Task: estimate the HSE06 hybrid DFT result for the Ge_Si–N_Si center in diamond cubic elemental silicon (Fd-3m, #227) (charge 0, spin 1/2, about C3v symmetry, nucleus: Si with 3 Si at 2.34 to 2.35 Å and 1 Ge at 2.37 Å, 2.37 Å from the atom with the most spin, mean of 3 alike) (remark: sensitive to the k-mesh; the isotropic part lacks core polarization).
Answer: A_iso(²⁹Si) 5.79 MHz and axial spin-dipolar term b of the ²⁹Si A-tensor (A∥ = a_iso + 2b) -2.58 MHz